First-principles data

formula, method, remark, result
TaSi3 on amorphous ZrO2, r2SCAN meta-GGA, a learned potential made the glass; this method failed a lab check: effective work function on HfO₂, effective work function 4.00 eV
MgY in contact with a-HfSiO4, r2SCAN meta-GGA, a learned potential made the glass; this method failed a lab check: effective work function on HfO₂, effective work function 3.61 eV
Y3Pt in contact with a-HfO2, r2SCAN meta-GGA, a learned potential made the glass; this method failed a lab check: effective work function on HfO₂, effective work function 3.27 eV
Ti3Ga on amorphous HfSiO4, r2SCAN meta-GGA, a learned potential made the glass; this method failed a lab check: effective work function on HfO₂, effective work function 3.87 eV
CoIn in contact with a-HfSiO4, r2SCAN meta-GGA, a learned potential made the glass; this method failed a lab check: effective work function on HfO₂, effective work function 4.34 eV
Sr in contact with a-SiO2, r2SCAN meta-GGA, a learned potential made the glass, effective work function 2.78 eV; work function of the parted electrode 2.56 eV
Ir3Ta in contact with a-HfO2, r2SCAN meta-GGA, a learned potential made the glass; this method failed a lab check: effective work function on HfO₂, effective work function 4.39 eV
AlTi in contact with a-HfSiO4, r2SCAN meta-GGA, a learned potential made the glass; this method failed a lab check: effective work function on HfO₂, effective work function 3.98 eV
AlRh on amorphous Al2O3, r2SCAN meta-GGA, a learned potential made the glass; this method failed a lab check: effective work function on HfO₂, effective work function 4.38 eV
OsPt on amorphous HfO2, r2SCAN meta-GGA, a learned potential made the glass; this method failed a lab check: effective work function on HfO₂, effective work function 4.85 eV
AuCa in contact with a-HfSiO4, r2SCAN meta-GGA, a learned potential made the glass; this method failed a lab check: effective work function on HfO₂, effective work function 3.84 eV
Y3Be in contact with a-HfSiO4, r2SCAN meta-GGA, a learned potential made the glass; this method failed a lab check: effective work function on HfO₂, effective work function 3.68 eV
MoN on amorphous HfSiO4, r2SCAN meta-GGA, a learned potential made the glass; this method failed a lab check: effective work function on HfO₂, effective work function 4.40 eV
Mg3Au in contact with a-Al2O3, r2SCAN meta-GGA, a learned potential made the glass; this method failed a lab check: effective work function on HfO₂, effective work function 3.43 eV
AlW in contact with a-HfO2, r2SCAN meta-GGA, a learned potential made the glass; this method failed a lab check: effective work function on HfO₂, effective work function 3.66 eV
Au3Ti in contact with a-HfO2, r2SCAN meta-GGA, a learned potential made the glass; this method failed a lab check: effective work function on HfO₂, effective work function 3.98 eV